DFT results

Q: What does PET-OMat-S (machine-learned potential) give for orthorhombic WCrCo (Imma)?
A: The shear modulus (Hill average) is 108.9 GPa, the Young's modulus (Hill average) is 286.2 GPa, the Poisson's ratio (Hill average) is 0.315, the longitudinal speed of sound in a polycrystal is 5.559 km/s, the transverse speed of sound in a polycrystal is 2.891 km/s and the elastic Debye temperature is 414.7 K.

Task: estimate the PET-OMat-S (machine-learned potential) result for Pd3Ag2Sn (Cmmm).
Answer: volume 17.0 Å³/atom

Task: estimate the HSE result for monoclinic CaTl2I4 (C2/m).
Answer: computed smallest direct gap 3.892 eV and hole mass (harmonic mean over directions) 1.559 m_e

Task: estimate the GGA-PBEsol result for tetragonal Mn4Ni5 (I4/mmm) (+3% equibiaxial strain in (001), other strain components zero) (remark: not the ground state).
Answer: computed band gap 0.00 eV

Q: What does SevenNet-0+D3(BJ) (machine-learned potential) give for C5H13Cl3N2Cd (P21)?
A: The lowest optical phonon at the zone centre (negative if imaginary) is 29.18 cm⁻¹.

Q: What does optB86b-vdW give for rhombohedral Sr2IrCu (R3m) (remark: doubtful: it includes the strain energy of another functional's geometry)?
A: The energy of formation is -0.17 eV/atom.

Task: estimate the r²SCAN result for K2UO4 (I4/mmm) (remark: without LO-TO splitting).
Answer: top optical phonon 689 cm-1

Q: What does r²SCAN give for rhombohedral Cd4La3LuPd8 (R-3m)?
A: The energy of formation is -0.70 eV/atom.

Q: What does PBEsol+DMFT give for Nb2WReTe8 (Pmm2)?
A: The largest lasting moment of a d shell in the paramagnet is 0.270 μB, the largest instantaneous moment of a d shell is 1.756 μB and the mass enhancement of the quasiparticles is 1.113.

Q: What does HSE give for monoclinic ordered AgAlS1.5Te0.5 (C2) (uniaxial strain ε = +0.8% along [001])?
A: The mean electron mass is 0.22 m_e.

Q: What does BEEF-vdW give for rock-salt indium nitride (Fm-3m) (remark: doubtful: the average over energy may be far from the value at the Fermi level itself, and can even change the other way)?
A: The density of states within about 0.4 eV of the Fermi level is 0.247 states/eV per atom.

Q: What does MACE-MPA-0 (machine-learned potential) give for rhombohedral Sr3Sb2O8 (R-3m)?
A: The lowest optical phonon at the zone centre (negative if imaginary) is -109.4 cm⁻¹.